DFT results

wurtzite Zn0.67Mg0.33O doped with La (12.5% of cation sites), charge-compensated by cation vacancies (6.25% of cation sites), zero pressure, one Zn23Mg16La6O48 SQS | HSE06 on r²SCAN+rVV10 geometries (remark: this method missed its lab check) | computed band gap (counting any defect levels) 3.24 eV
polar orthorhombic (Pca21) Hf0.5Zr0.5O2 with Sc on 3.12% of the cation sites and F on 1.56% of the anion sites, zero stress, one Zr16Hf15ScO63F SQS supercell, coherent switching, oxygen moving across the cation planes, Pbcm pathway | HSE06 on r²SCAN+rVV10 geometries | computed band gap (at the transition state) 5.68 eV
La-doped polar orthorhombic ZrO2 (Pca2₁) with La on 6.25% of cation sites and charge-compensating vacancies on 1.56% of O sites, (111)-oriented film at +1% biaxial strain, single Zr30La2O63 special quasirandom structure, lowest unconstrained polarization-switching path found for 32 formula units | HSE06 on r²SCAN+rVV10 geometries | computed band gap (at the transition state) 4.94 eV
antipolar orthorhombic (Pbca) HfO2 with La on 6.25% of the cation sites and compensating vacancies on 1.56% of the O sites, clamped to the polar phase's (001) plane at +1% biaxial strain, in its own lowest orientation, one quasi-random Hf30La2O63 cell | r²SCAN+rVV10 (remark: not checked against measurements) | computed band gap (counting any defect levels) 4.15 eV
m-Hf0.5Zr0.5O2 (space group P21/c) with substitutional La at 3.12% of cation sites and F at 1.56% of anion sites, zero pressure, one Zr16Hf15LaO63F SQS | HSE06 on r²SCAN+rVV10 geometries (remark: not checked against measurements) | computed band gap (counting any defect levels) 5.42 eV
polar orthorhombic (Pca21) Hf0.5Zr0.5O2 with Ce on 12.5% of the cation sites, (111) film at +2% biaxial strain, one quasi-random Hf14Zr14Ce4O64 cell, uniform polarization reversal with the polar and spacer layers swapping roles | HSE06 on r²SCAN+rVV10 geometries (remark: the band's highest image may be no saddle; another path to the same state is lower) | computed band gap (at the transition state) 3.98 eV
monoclinic (P21/c) ZrO2 with Tm on 18.8% of the cation sites and compensating vacancies on 4.69% of the O sites, stress-free, one quasi-random Zr26Tm6O61 cell | HSE06 on r²SCAN+rVV10 geometries (remark: not checked against measurements; the monoclinic phase is strongly distorted; 4f levels left out) | computed band gap (counting any defect levels) 5.27 eV
Mg-doped polar orthorhombic Hf0.5Zr0.5O2 (Pca2₁) with Mg on 6.25% of cation sites and charge-compensating vacancies on 3.12% of O sites, (111)-oriented film at 0% biaxial strain, single Hf15Zr15Mg2O62 special quasirandom structure, lowest unconstrained polarization-switching path found for 32 formula units | HSE06 on r²SCAN+rVV10 geometries | computed band gap (at the transition state) 5.60 eV
ZrO2:(Al,W) in the polar Pca2₁ phase, on 6.25% and 3.12% of cation sites respectively, fully relaxed, one Zr29Al2WO64 SQS, uniform switching through the tetragonal P4_2/nmc structure | HSE06 on r²SCAN+rVV10 geometries (remark: the tetragonal structure is distorted) | computed band gap (at the transition state) 4.17 eV
monoclinic (P21/c) Hf0.5Zr0.5O2 with La on 6.25% of the cation sites and W on 3.12% of the cation sites, stress-free, one quasi-random Zr15Hf14La2WO64 cell | DFT (LDA) (remark: not checked against measurements) | computed band gap (counting any defect levels) 2.51 eV
ZrO2 in the tetragonal P42/nmc structure with Pr replacing 18.8% of the cations, charge-balanced by vacancies on 4.69% of the O sites, zero pressure, one Zr26Pr6O61 SQS | DFT-HSE06 (remark: not checked against measurements; the tetragonal cell is distorted, and is tetragonal only on average; nearer to cubic than to tetragonal; 4f levels left out) | computed band gap (counting any defect levels) 5.30 eV
polar orthorhombic (Pca21) HfO2 with uncompensated vacancies on 1.56% of the O sites, clamped to the polar phase's (001) plane at 0% biaxial strain, in its own lowest orientation, Hf32O63 cell | HSE06 on r²SCAN+rVV10 geometries (remark: not checked against measurements) | computed band gap (counting any defect levels) 2.75 eV
vacancy-compensated N-doped Hf0.5Zr0.5O2 in the antipolar Pbca phase (anion sites 3.12% N, O sites 1.56% vacant), epitaxially strained to the (001) plane of the polar phase at -2% biaxial strain, in its own lowest-energy orientation, single Hf16Zr16O61N2 SQS | HSE06 on r²SCAN+rVV10 geometries (remark: not checked against measurements) | computed band gap (counting any defect levels) 4.65 eV
ZrSSe on SnSe2 with the Se plane at the interface (Se-Zr-S upward), AbC AbC stacking, stacking listed bottom to top, anions in uppercase, layers strained to a common in-plane lattice constant | optB86b-vdW (remark: not checked against measurements) | computed band gap 0.55 eV
Ba-doped polar orthorhombic ZrO2 (Pca2₁) with Ba on 6.25% of cation sites and charge-compensating vacancies on 3.12% of O sites, (111) film with εxx = εyy = +2% in the film plane, one Zr30Ba2O62 SQS supercell, homogeneous reversal via space group Pbcm, O atoms traversing the cation planes | HSE06 on r²SCAN+rVV10 geometries (remark: the polar phase is strongly distorted) | computed band gap (at the transition state) 4.85 eV
wurtzite AlN with O on 6.25% of the anion sites and compensating vacancies on 2.08% of the cation sites, (0001) film at -3% biaxial strain, Al47N45O3 cell, uniform polarization reversal through the layered hexagonal structure | HSE06 on r²SCAN+rVV10 geometries | computed band gap (at the transition state) 5.10 eV
8-formula-unit perovskite SrHfO3 cell containing 1 Mg and 1 W in place of Hf atoms, lowest-energy configuration found, relaxed to zero stress, space group P-1 | HSE06 on r²SCAN+rVV10 geometries (remark: not checked against measurements) | computed band gap 3.57 eV
Hf0.5Zr0.5O2:(Al,P) in the polar Pca2₁ phase, on 3.12% and 3.12% of cation sites respectively, zero pressure, one Hf15Zr15AlPO64 SQS | HSE06 on r²SCAN+rVV10 geometries (remark: not checked against measurements) | computed band gap (counting any defect levels) 5.49 eV
BaTiO3 (perovskite, 8 f.u.) with Y-for-Ti substitution (×1) and interstitial H (×1), lowest in energy of the arrangements tried, cell shape and volume relaxed, space group P1 | HSE06 on r²SCAN+rVV10 geometries (remark: not checked against measurements) | computed band gap 4.02 eV
zinc blende ZnO with Li on 8.33% of the cation sites and Y on 8.33% of the cation sites, stress-free, one quasi-random Zn40Li4Y4O48 cell | HSE06 on r²SCAN+rVV10 geometries (remark: this method missed its lab check) | computed band gap (counting any defect levels) 2.67 eV
(110)-oriented SrTiO3/SrSnO3 perovskite superlattice, stacking: 1/1 cation planes, applied stress: none, space group: P21 | DFT (LDA) (remark: not checked against measurements) | computed band gap 3.28 eV
AbC AcB-stacked PtSSe on ZrS2, with PtSSe ordered Se-Pt-S from the bottom, stacking listed bottom to top, anions in uppercase, layers strained to a common in-plane lattice constant | HSE06 on r²SCAN+rVV10 geometries (remark: not checked against measurements) | computed band gap 1.04 eV
magnesium- and silicon-codoped wurtzite AlN, with 16.7% and 16.7% of cation sites occupied, respectively, uniform switching path through layered-hexagonal, (0001) film, ε_biax = +3%, one quasirandom Al32Mg8Si8N48 cell | HSE06 on r²SCAN+rVV10 geometries | computed band gap (at the transition state) 4.21 eV
ZrO2 with the monoclinic P21/c structure and 12.5% cationic substitution by Ti, epitaxially strained to the (111) plane of the polar phase at -2% biaxial strain, in its own lowest-energy orientation, single Zr28Ti4O64 SQS | HSE06 on r²SCAN+rVV10 geometries (remark: not checked against measurements; the monoclinic phase is strongly distorted) | computed band gap (counting any defect levels) 4.89 eV